Computed values

Within GGA-PBEsol, AgGaTe2 (I-42d) (temperature: 300) is found to have a maximum directional κ_lat at room temperature from the phonon BTE with PBEsol force constants of 2.48 W/m-K, an average lattice thermal conductivity of the isotopically pure crystal at room temperature (BTE, PBEsol) of 2.47 W/m-K, a PBEsol-BTE ratio of four-phonon to total scattering for heat-transporting modes at room temperature of 24.6 %, a Λ50 (PBEsol phonon BTE, 300 K) of 104.7 nm, a phonon thermal conductivity in the a direction at room temperature from the BTE with PBEsol force constants of 2.44 W/m-K and a PBEsol phonon thermal conductivity in the b direction at room temperature from Boltzmann transport theory of 2.44 W/m-K. In experiments on it, the thermal conductivity is 1 W/(m K) (chalcopyrite, 300 K).
Within r²SCAN, LiIr3O8 (C2/m) is found to have a cell volume per atom of 10.4 Å^3/atom.
Within r2SCAN+rVV10, the (10-11) surface plane of ZrTe (P-6m2) is found to have a surface formation energy of 1.33 J/m^2.
Gd2W3O12 (P2_13) was studied in r²SCAN, where its modulus of rigidity equals 15 GPa and its elastic modulus (E) equals 39 GPa.
Within HSE, Ba3Ir2O9 (P6_3/mmc) (remark: the magnetic order is undecided) is found to have a net magnetization of 0.00 Bohr magnetons per atom.
Within r²SCAN, LiCd4AlAs4 (P-42m) is found to have a ΔHf of -0.27 eV/atom.
Within r²SCAN, the (10-11) surface plane of Al6C5 (R-3c) (remark: perhaps lowered by a distortion) is found to have a surface formation energy of 0.48 J/m^2.
RhBO3 (R-3c) (temperature: 300, mass of: Rh, mass: 27.0) was studied in Boltzmann equation in r2SCAN, with Rh's mass set to 27, where its directionally averaged κL at room temperature from the r2SCAN phonon BTE with one element's mass altered equals 72.24 W/m-K, its lattice thermal conductivity along the most conductive direction at room temperature (BTE, r2SCAN, atomic mass of one element changed) equals 75.73 W/m-K, its r2SCAN BTE phonon thermal conductivity κph in the direction of poorest heat conduction at room temperature, with one element assigned a different mass equals 70.49 W/m-K, its lattice thermal conductivity anisotropy κ_max/κ_min at room temperature with one element's mass changed (BTE, r2SCAN) equals 1.07, its orientationally averaged lattice thermal conductivity κl at room temperature with monoisotopic elements and mass substitution on one species (Peierls–Boltzmann equation, r2SCAN) equals 73.56 W/m-K and its average frequency-normalised phonon broadening at room temperature from Boltzmann transport in r2SCAN with a modified mass for one element equals 0.30 %.
Within r²SCAN, NaMgH3 (Pnma) is found to have a calculated minimum vertical gap between the valence and conduction bands of 4.76 eV.
Cs2RbKHf2Mo2N8 (P2_1) was studied in HSE, where its calculated minimum vertical gap between the valence and conduction bands equals 2.87 eV and its ρ equals 5.33 g cm⁻³.
The (001) surface plane of CsBa2Ir (Cmcm) was studied in r2SCAN+rVV10, where its surface formation energy equals 0.24 J/m^2.
Within r2SCAN+rVV10 with independent particles and HSE06's gap, W5Si3Te3Se7S6 (Pm) (gap: HSE06, wavelength: 589, thickness: 500) is found to have a variation of the optical absorption onset with polarisation of 1.02 eV, an α at λ = 589 nm of 8.42 per μm, a theoretical maximum solar cell efficiency for a film 500 nm thick of 25.7 % and an ε∞ (IPA) of 8.27.
Within GGA-PBEsol, HfTaW2C (P4/mmm) is found to have a net magnetization of 0.00 Bohr magnetons per atom.
Within HSE, InGa18AlN20 (Pmm2) is found to have a calculated band gap of 2.56 eV.
chalcopyrite ZnGeN2 was studied in r²SCAN, where its incompressibility equals 187 GPa.
Na2LiMg2In3 (P-4m2) was studied in r²SCAN, where its ρ equals 4.08 g cm⁻³, its cohesive energy equals 1.97 eV/atom and its electronic density of states at the Fermi level N(EF) equals 0.182 per eV per atom.